First-principles data

Cs2PoO3 [P-3] | r²SCAN | net moment 0.00 μB per atom
PdTiF6 [R-3] | PBE | energy of formation -2.53 eV per atom